First-principles data

We ran DFT-PBEsol on AlScTe₃ in No. 11 and found that its enthalpy of formation is -0.74 eV per atom.
We ran DFT-HSE06 on MoV₄ in No. 166 (at a pressure of 16 GPa) (remark: doubtful: the k-mesh, or the interpolation on it, may be too coarse; without LO-TO splitting) and found that its highest optical phonon frequency at Γ is 302 cm^-1.
When alpha-dilithium oxide ((110) in-plane biaxial strain of -4.5%, no out-of-plane cell relaxation) is calculated with WC, the strain energy is 23.19 meV atom⁻¹ and the average in-plane stress (σ_xx + σ_yy)/2 (tensile > 0) is -11.01 GPa.
We ran DFT-HSE06 on hafnium digermanide (HfGe₂) in No. 63 ((001) in-plane biaxial strain of +1.5%, no out-of-plane cell relaxation) and found that its near-Fermi-level density of states (DOS, window half-width ≈ 0.2 eV) is 0.252 states/eV per atom, its strain energy is 6.444 meV atom⁻¹ and its average in-plane stress (σ_xx + σ_yy)/2 (tensile > 0) is 3.813 GPa.
We ran DFT-HSE06 on HfO₄Sn in No. 15 (biaxial ε_∥ = -0.75%, (100) plane) and found that its calculated band gap is 5.02 eV.
When ordered MgHfAs₀.₅P₁.₅ in No. 6 (at a pressure of 3 GPa) is calculated with DFT-PBEsol, the lowest optical-branch frequency at the BZ center (negative for an imaginary mode) is 57.07 cm^-1.
We ran DFT-r2SCAN on InGaAl2P2Sb2 in P2 (+1.2% biaxial strain in the (001) plane) and found that its strain energy is 2.290 meV atom⁻¹ and its average in-plane stress (σ_xx + σ_yy)/2 (tensile > 0) is 1.163 GPa.
We ran AM05+U on ordered CuGaSe₁.₅S₀.₅ in No. 5 (at a pressure of 4 GPa) and found that its mean atomic volume is 19.7 Å^3/atom.
We ran SevenNet-l3i5 (machine-learned potential) on Al₄Ru₅W in No. 123 and found that its elastic constant C44 is 62.87 GPa, its ν_VRH is 0.337, its isotropic aggregate V_P is 5.203 km/s, its polycrystalline shear wave velocity is 2.579 km/s and its Debye temperature from elastic wave velocities is 357.5 K.
When Al₃BSb₄ in No. 160 is calculated with DFT-r2SCAN, the a-axis length is 4.212 angstrom, the lattice parameter c is 41.74 angstrom, the theoretical density is 4.496 g/cc, the mean nearest-neighbour (NN) spacing is 2.527 angstrom, the shortest Al–neighbor distance in the first coordination shell is 2.620 angstrom and the maximum distance from Al to its first-shell neighbors is 2.678 angstrom.
We ran DFT-r2SCAN on K4SiCN4 in C2/m and found that its mean atomic volume is 20.0 Å^3/atom.
When Ge₄HfN₈Si in No. 160 is calculated with DFT-PBEsol (remark: without LO-TO splitting), the highest optical phonon frequency at Γ is 868 cm^-1.